{"formula": "MoWTeSe3", "case": "two-dimensional crystal", "xc": "rev-vdW-DF2", "remark": "doubtful: it includes the strain energy of another functional's geometry", "mixing enthalpy ΔH_mix with respect to WMoSe4 and WMoTe4 in the same 2D structure [meV atom⁻¹]": 9.329}
{"formula": "MoWTe2Se2", "case": "two-dimensional crystal", "xc": "LDA", "remark": "doubtful: it includes the strain energy of another functional's geometry", "mixing enthalpy ΔH_mix with respect to WMoSe4 and WMoTe4 in the same 2D structure [meV atom⁻¹]": 8.133}